DFT results

formula	symmetry	system	theory	result
tetragonal Sc2CuAu	P4/mmm	-	r2SCAN+rVV10	magnetic moment 0.00 μB/atom
K2NiF4-type calcium orthogermanate	I4/mmm	nitrogen dopant on an oxygen site	r2SCAN, against HSE06's band edges	defect's donor level, below the conduction-band bottom 3.55 eV; defect's acceptor level, above the valence-band top 2.02 eV; defect's deepest level, from the nearer band edge 2.02 eV
MnMoO4	P-1	-	r2SCAN+U	largest atomic moment 4.16 μB; magnetisation 0.00 T; lead of parallel spins over the best other order -4 meV per magnetic atom
Tb3NiSi2	Pnma	-	r²SCAN	volume 22.0 Å³/atom